Compound, Space group, Functional, Average distance from Cd to its 6 nearest neighbors [Å], Average distance from Ca to its 6 nearest neighbors [Å]
monoclinic CdCaSr4O6, "C2/m, #12", DFT-HSE06, 2.454, 2.442